Calculated properties

1. wurtzite Al0.83Sc0.17N with Y on 12.5% of the cation sites, stress-free, one quasi-random Al34Sc8Y6N48 cell, single domain: r2SCAN meta-GGA (remark: not checked against measurements) stress-form piezoelectric constant (e33) 2.19 C/m², stress-form piezoelectric constant (e31) -0.71 C/m², stress-form piezoelectric constant (e15) -0.30 C/m², e31,f -1.89 C/m²
2. wurtzite AlN with substitutional Ca (8.33% of cations) and substitutional O (8.33% of anions), single-domain, fully relaxed Al44Ca4N44O4 supercell, one special quasi-random structure: r2SCAN meta-GGA (remark: not checked against measurements) stress-form piezoelectric constant (e33) 1.61 C/m², stress-form piezoelectric constant (e31) -0.62 C/m², stress-form piezoelectric constant (e15) -0.32 C/m², e31,f -1.17 C/m²
3. ZrO2 in the polar orthorhombic Pca2_1 structure doped with Ge at 3.12% of cation sites and containing uncompensated O vacancies at 1.56% of O sites, at zero stress, single quasirandom Zr31GeO63 supercell without domain walls, tensor axes: 1 long axis, 3 along P (P = 0 in fluorite): GGA-PBEsol (remark: not checked against measurements) stress-form piezoelectric constant (e33) -1.65 C/m², stress-form piezoelectric constant (e31) -1.56 C/m², stress-form piezoelectric constant (e32) -1.87 C/m², stress-form piezoelectric constant (e15) -0.44 C/m², stress-form piezoelectric constant (e24) 0.75 C/m²
4. wurtzite AlN doped with 8.33% Gd on the cation sites, (0001) layer biaxially strained by +3%, one quasi-random Al44Gd4N48 structure, one polar domain: DFT-LDA (remark: not checked against measurements) stress-form piezoelectric constant (e33) 2.49 C/m², stress-form piezoelectric constant (e31) -0.57 C/m², stress-form piezoelectric constant (e15) -0.18 C/m², e31,f -1.72 C/m²
5. wurtzite ZnO doped with 16.7% Mg on the cation sites, (0001) layer biaxially strained by 0%, one quasi-random Zn40Mg8O48 structure, one polar domain: r2SCAN+rVV10 (remark: not checked against measurements) stress-form piezoelectric constant (e33) 1.37 C/m², stress-form piezoelectric constant (e31) -0.66 C/m², stress-form piezoelectric constant (e15) -0.51 C/m², e31,f -1.41 C/m²
6. wurtzite GaN with Ca on 16.7% of the cation sites and Hf on 16.7% of the cation sites, (0001) film at 0% biaxial strain, one quasi-random Ga32Ca8Hf8N48 cell, single domain: r2SCAN meta-GGA (remark: not checked against measurements) stress-form piezoelectric constant (e33) 1.30 C/m², stress-form piezoelectric constant (e31) -0.56 C/m², stress-form piezoelectric constant (e15) -0.27 C/m², e31,f -1.20 C/m²
7. Zn-Zr co-doped wurtzite AlN with 8.33% Zn and 8.33% Zr on the cation sites, (0001) layer biaxially strained by -3%, one quasi-random Al40Zn4Zr4N48 structure, one polar domain: GGA-PBEsol (remark: not checked against measurements) stress-form piezoelectric constant (e33) 1.31 C/m², stress-form piezoelectric constant (e31) -0.86 C/m², stress-form piezoelectric constant (e15) -0.60 C/m², e31,f -1.30 C/m²
8. polar orthorhombic (Pca21) ZrO2 with Si on 6.25% of the cation sites, with the dopants filling adjacent cation planes in turn, normal to the polar phase's c axis, stress-free, Zr30Si2O64 cell, single domain, axis 1 the long one and 3 along the polarization as counted from fluorite: r2SCAN+rVV10 (remark: not checked against measurements) stress-form piezoelectric constant (e33) -1.56 C/m², stress-form piezoelectric constant (e31) -1.51 C/m², stress-form piezoelectric constant (e32) -2.12 C/m², stress-form piezoelectric constant (e15) -0.21 C/m², stress-form piezoelectric constant (e24) 0.76 C/m²
9. yttrium- and silicon-doped Pca2_1 HfO2 with the two dopants on 6.25% and 3.12% of the cation sites respectively and 1.56% of the O sites vacant for charge compensation, at zero stress, single quasirandom Hf29Y2SiO63 supercell without domain walls, tensor axes: 1 long axis, 3 along P (P = 0 in fluorite): r2SCAN meta-GGA (remark: not checked against measurements) stress-form piezoelectric constant (e33) -0.83 C/m², stress-form piezoelectric constant (e31) -1.18 C/m², stress-form piezoelectric constant (e32) -1.01 C/m², stress-form piezoelectric constant (e15) -0.08 C/m², stress-form piezoelectric constant (e24) 0.63 C/m²
10. wurtzite AlN doped with 4.17% B on the cation sites, (0001) layer biaxially strained by +3%, one quasi-random Al46B2N48 structure, one polar domain: r2SCAN meta-GGA (remark: not checked against measurements) stress-form piezoelectric constant (e33) 2.07 C/m², stress-form piezoelectric constant (e31) -0.39 C/m², stress-form piezoelectric constant (e15) -0.01 C/m², e31,f -1.10 C/m²
11. polar orthorhombic HfO2 (space group Pca2₁), (001) film with εxx = εyy = +1% in the film plane, monodomain, index 1 for the long axis, index 3 for the polarization direction relative to fluorite: r2SCAN meta-GGA (remark: not checked against measurements) stress-form piezoelectric constant (e33) -1.62 C/m², stress-form piezoelectric constant (e31) -2.45 C/m², stress-form piezoelectric constant (e32) -1.59 C/m², stress-form piezoelectric constant (e15) -0.45 C/m², stress-form piezoelectric constant (e24) 0.54 C/m²
12. polar orthorhombic (Pca21) ZrO2 with Ge on 6.25% of the cation sites and uncompensated vacancies on 3.12% of the O sites, stress-free, one quasi-random Zr30Ge2O62 cell, single domain, axis 1 the long one and 3 along the polarization as counted from fluorite: DFT-LDA (remark: not checked against measurements; functionals disagree widely) stress-form piezoelectric constant (e33) -2.80 C/m²
13. wurtzite AlN with Ca on 8.33% of the cation sites and V on 4.17% of the cation sites, stress-free, one quasi-random Al42Ca4V2N48 cell, single domain: GGA-PBEsol (remark: not checked against measurements) stress-form piezoelectric constant (e33) 1.67 C/m², stress-form piezoelectric constant (e31) -0.60 C/m², stress-form piezoelectric constant (e15) -0.33 C/m², e31,f -1.28 C/m²
14. wurtzite GaN doped with 33.3% La on the cation sites, (0001) layer biaxially strained by -2%, one quasi-random Ga32La16N48 structure, one polar domain: r2SCAN+rVV10 (remark: not checked against measurements; functionals disagree widely) stress-form piezoelectric constant (e33) 0.25 C/m²
15. polar orthorhombic (Pca21) Hf0.25Zr0.75O2 with Gd on 12.5% of the cation sites and compensating vacancies on 3.12% of the O sites, stress-free, one quasi-random Zr21Hf7Gd4O62 cell, single domain, axis 1 the long one and 3 along the polarization as counted from fluorite: HSE06 hybrid DFT (remark: not checked against measurements; the polar phase is strongly distorted; a more distorted form of the stress-free polar phase is lower; linear only in small strains; functionals disagree widely) stress-form piezoelectric constant (e33) -0.63 C/m²
16. wurtzite GaN with Gd on 33.3% of the cation sites, (0001) film at +3% biaxial strain, one quasi-random Ga32Gd16N48 cell, single domain: DFT-LDA (remark: not checked against measurements) stress-form piezoelectric constant (e33) 2.17 C/m², stress-form piezoelectric constant (e31) -0.51 C/m², stress-form piezoelectric constant (e15) -0.19 C/m², e31,f -1.62 C/m²
17. wurtzite GaN doped with 33.3% Er on the cation sites, single-domain, fully relaxed Ga32Er16N48 supercell, one special quasi-random structure: DFT-LDA (remark: not checked against measurements) stress-form piezoelectric constant (e33) 1.87 C/m², stress-form piezoelectric constant (e31) -0.64 C/m², stress-form piezoelectric constant (e15) -0.33 C/m², e31,f -1.70 C/m²
18. wurtzite Al0.67Sc0.33N with substitutional Ti (4.17% of cations) and substitutional C (4.17% of anions), single-domain, fully relaxed Al30Sc16Ti2C2N46 supercell, one special quasi-random structure: r2SCAN+rVV10 (remark: not checked against measurements) stress-form piezoelectric constant (e33) 2.70 C/m², stress-form piezoelectric constant (e31) -0.74 C/m², stress-form piezoelectric constant (e15) -0.21 C/m², e31,f -2.56 C/m²
19. Mg-doped polar orthorhombic HfO2 (Pca2₁) with Mg on 3.12% of cation sites and charge-compensating vacancies on 1.56% of O sites, (001) film, +2% biaxial strain, Hf31MgO63 SQS cell, single domain, axis 1 = long axis, axis 3 ∥ P (fluorite reference): DFT-LDA (remark: not checked against measurements) stress-form piezoelectric constant (e33) -1.91 C/m², stress-form piezoelectric constant (e31) -2.16 C/m², stress-form piezoelectric constant (e32) -1.58 C/m², stress-form piezoelectric constant (e15) -0.43 C/m², stress-form piezoelectric constant (e24) 0.51 C/m²
20. lanthanum- and yttrium-doped Pca2_1 ZrO2 with the two dopants on 3.12% and 3.12% of the cation sites respectively and 1.56% of the O sites vacant for charge compensation, at zero stress, single quasirandom Zr30LaYO63 supercell without domain walls, tensor axes: 1 long axis, 3 along P (P = 0 in fluorite): DFT-LDA (remark: not checked against measurements) stress-form piezoelectric constant (e33) -1.85 C/m², stress-form piezoelectric constant (e31) -1.01 C/m², stress-form piezoelectric constant (e32) -1.83 C/m², stress-form piezoelectric constant (e15) -0.13 C/m², stress-form piezoelectric constant (e24) 0.73 C/m²
21. polar Pca2₁ phase of Hf0.5Zr0.5O2 with 12.5 cat.% La and 12.5 cat.% Ta, at zero stress, single quasirandom Hf12Zr12La4Ta4O64 supercell without domain walls, tensor axes: 1 long axis, 3 along P (P = 0 in fluorite): GGA-PBEsol (remark: not checked against measurements; the polar phase is strongly distorted) stress-form piezoelectric constant (e33) -3.13 C/m², stress-form piezoelectric constant (e31) -2.59 C/m², stress-form piezoelectric constant (e32) -2.64 C/m², stress-form piezoelectric constant (e15) -0.32 C/m², stress-form piezoelectric constant (e24) 1.30 C/m²
22. wurtzite Ga0.75Sc0.25N doped with 16.7% Lu on the cation sites, single-domain, fully relaxed Ga28Sc12Lu8N48 supercell, one special quasi-random structure: r2SCAN+rVV10 (remark: not checked against measurements) stress-form piezoelectric constant (e33) 2.30 C/m², stress-form piezoelectric constant (e31) -0.60 C/m², stress-form piezoelectric constant (e15) -0.24 C/m², e31,f -2.15 C/m²
23. polar orthorhombic (Pca21) ZrO2 with La on 6.25% of the cation sites and compensating vacancies on 1.56% of the O sites, (001) film at -2% biaxial strain, one quasi-random Zr30La2O63 cell, single domain, axis 1 the long one and 3 along the polarization as counted from fluorite: GGA-PBEsol (remark: not checked against measurements; functionals disagree widely) stress-form piezoelectric constant (e33) -1.05 C/m²
24. polar Pca2₁ phase of HfO2 with 6.25 cat.% Sc and 6.25 cat.% Ta, at zero stress, single quasirandom Hf28Sc2Ta2O64 supercell without domain walls, tensor axes: 1 long axis, 3 along P (P = 0 in fluorite): r2SCAN meta-GGA (remark: not checked against measurements) stress-form piezoelectric constant (e33) -1.27 C/m², stress-form piezoelectric constant (e31) -1.99 C/m², stress-form piezoelectric constant (e32) -1.49 C/m², stress-form piezoelectric constant (e15) -0.33 C/m², stress-form piezoelectric constant (e24) 0.64 C/m²
25. wurtzite GaN with Sc on 50% of the cation sites, (0001) film at +2% biaxial strain, one quasi-random Ga24Sc24N48 cell, single domain: r2SCAN meta-GGA (remark: not checked against measurements) stress-form piezoelectric constant (e33) 3.53 C/m², stress-form piezoelectric constant (e31) -0.57 C/m², stress-form piezoelectric constant (e15) -0.08 C/m², e31,f -4.03 C/m²
26. wurtzite Al0.75Sc0.25N with Zr on 12.5% of the cation sites and compensating vacancies on 4.17% of the cation sites, stress-free, one quasi-random Al28Sc12Zr6N48 cell, single domain: HSE06 hybrid DFT (remark: not checked against measurements) stress-form piezoelectric constant (e33) 3.00 C/m², stress-form piezoelectric constant (e31) -0.61 C/m², stress-form piezoelectric constant (e15) -0.16 C/m², e31,f -2.53 C/m²
27. Sr-doped polar orthorhombic Hf0.5Zr0.5O2 (Pca2₁) with Sr on 3.12% of cation sites and charge-compensating vacancies on 1.56% of O sites, (111) film, -3% biaxial strain, Zr16Hf15SrO63 SQS cell, single domain, axis 1 = long axis, axis 3 ∥ P (fluorite reference): DFT-LDA (remark: not checked against measurements) stress-form piezoelectric constant (e33) -3.02 C/m², stress-form piezoelectric constant (e31) -0.91 C/m², stress-form piezoelectric constant (e32) -2.26 C/m², stress-form piezoelectric constant (e15) -0.05 C/m², stress-form piezoelectric constant (e24) 0.77 C/m²
28. Ca-Hf co-doped wurtzite AlN with 8.33% Ca and 8.33% Hf on the cation sites, (0001) layer biaxially strained by 0%, one quasi-random Al40Ca4Hf4N48 structure, one polar domain: GGA-PBEsol (remark: not checked against measurements) stress-form piezoelectric constant (e33) 1.83 C/m², stress-form piezoelectric constant (e31) -0.68 C/m², stress-form piezoelectric constant (e15) -0.36 C/m², e31,f -1.48 C/m²
29. polar orthorhombic (Pca21) HfO2 with Nb on 3.12% of the cation sites and N on 1.56% of the anion sites, at zero stress, single quasirandom Hf31NbO63N supercell without domain walls, tensor axes: 1 long axis, 3 along P (P = 0 in fluorite): r2SCAN meta-GGA (remark: not checked against measurements) stress-form piezoelectric constant (e33) -1.27 C/m², stress-form piezoelectric constant (e31) -2.03 C/m², stress-form piezoelectric constant (e32) -1.57 C/m², stress-form piezoelectric constant (e15) -0.34 C/m², stress-form piezoelectric constant (e24) 0.68 C/m²
30. polar orthorhombic (Pca21) ZrO2 with Gd on 12.5% of the cation sites and compensating vacancies on 3.12% of the O sites, stress-free, one quasi-random Zr28Gd4O62 cell, single domain, axis 1 the long one and 3 along the polarization as counted from fluorite: DFT-LDA (remark: not checked against measurements; a more distorted form of the stress-free polar phase is lower) stress-form piezoelectric constant (e33) -0.87 C/m², stress-form piezoelectric constant (e31) 2.53 C/m², stress-form piezoelectric constant (e32) -0.90 C/m², stress-form piezoelectric constant (e15) 0.20 C/m², stress-form piezoelectric constant (e24) 1.01 C/m²
31. polar orthorhombic ZrO2 (space group Pca2₁), (001) film with εxx = εyy = -3% in the film plane, monodomain, index 1 for the long axis, index 3 for the polarization direction relative to fluorite: r2SCAN+rVV10 (remark: not checked against measurements; functionals disagree widely) stress-form piezoelectric constant (e33) -0.60 C/m²
32. Hf-doped wurtzite AlN with Hf on 6.25% of cation sites and charge-compensating vacancies on 2.08% of cation sites, (0001) layer biaxially strained by -3%, one quasi-random Al44Hf3N48 structure, one polar domain: r2SCAN meta-GGA (remark: not checked against measurements) stress-form piezoelectric constant (e33) 1.05 C/m², stress-form piezoelectric constant (e31) -0.71 C/m², stress-form piezoelectric constant (e15) -0.54 C/m², e31,f -1.00 C/m²